DFT results

Task: estimate the SCAN+rVV10 result for BaMg4Sn2Si (space group P4/mmm, No. 123).
Answer: formation energy per atom -0.41 eV per atom